Q: What does r2SCAN+D3(BJ)-ATM give for MgGa4O7 (C2/c)?
A: The calculated minimum direct energy gap is 3.358 eV.

Q: What does DD-RSH-CAM give for HgZnS2 (Pmn21)?
A: The calculated minimum direct energy gap is 1.839 eV.

Task: estimate the DFT-r2SCAN result for ScInN₂ (P4̄m2, tetragonal) (uniaxially strained by +1.5% along [001]).
Answer: calculated minimum direct energy gap 2.231 eV

Q: What does HSE06+D3 give for chlorotrifluoromethane (Cmc2₁, orthorhombic) (P = 8 GPa)?
A: The calculated minimum direct energy gap is 8.773 eV.